When CsCl-type LaIn is calculated with DFT (r2SCAN), the ratio of the two largest principal plasma energies (smaller/larger) is 1, the integrated solar absorptance A_sol of an optically flat surface is 38 %, the luminous transmittance in daylight (200 nm film) is 0.00 %, the quasi-static Q_LSPR (−ε_1/ε_2) at 555 nm is 0.31, the optical reflectance for 555 nm light is 61 % and the absolute reflectance anisotropy between polarizations at 555 nm is 0 points.